Computed values

4H-SiC, Cl_C–Sc_Si complex, 4H polytype, charge -1, spin 1/2, on the hexagonal site of C and the quasi-cubic site of Si, about C1 symmetry, nucleus: Sc with 3 C at 2.06 to 2.14 Å and 1 Cl at 2.33 Å, part of the defect, 3.7 Å from the atom with the most spin / HSE06 (remark: transition-metal guests' couplings missed their lab check) / smallest-magnitude principal value of the ⁴⁵Sc hyperfine tensor 0.76 MHz / ⁴⁵Sc A-tensor principal component of intermediate magnitude -0.76 MHz / largest-magnitude principal ⁴⁵Sc HFCC -1.46 MHz / ⁴⁵Sc hyperfine A_iso (core-polarization term) -0.82 MHz